DFT results

formula	case	functional	remark	double acceptor level (1−/2−) below Ec [eV]	double acceptor level (1−/2−) above Ev [eV]
O_i in low-density a-InGaZnO4 (ρ = 4.75 g/cm³)	at a site where it rests at charge 0 as a peroxide ion, with O bonded to Ga at 1.90 Å, In at 2.28 Å, and O bonded to Zn at 2.15 Å, In at 2.25 Å, In at 2.26 Å	HSE06	a learned potential made the glass; not checked against measurements, and a related check on crystals missed; a single hole may be bound too weakly; one site in one model; includes a lasting rearrangement of the glass	1.52	1.09